Calculated properties

* 2H-phase WS2 (P63/mmc) with 6.25% substitution of Br for S (dopant density 2.3×10²¹ cm⁻³), layered bulk, neutral dopants in a periodic supercell, undoped r2SCAN+rVV10 lattice parameters, without SOC: r2SCAN on r2SCAN+rVV10 geometries (remark: the same calculation in HSE06 missed its lab check) theoretical bandgap shift of the undoped host with the same number of added electrons and a uniform compensating background -0.011 eV
* 4H-SiC (P63mc) with As on 2.08% of the Si sites (1.0×10²¹ cm⁻³), periodic array of neutral dopants, site beside 4 C (quasi-cubic), at the undoped r2SCAN lattice, site symmetry 3m, no spin-orbit coupling: LAK on r2SCAN geometries (remark: the same calculation in HSE06 missed its lab check; another form is close in energy, and other methods may prefer it) theoretical bandgap shift of the undoped host with the same number of added electrons and a uniform compensating background -0.025 eV, optical effective mass for the same electron doping modelled by a uniform neutralising background instead of dopants 0.441 m₀, unscreened plasma energy ħω_p of the undoped host at the same electron density in jellium 1.77 eV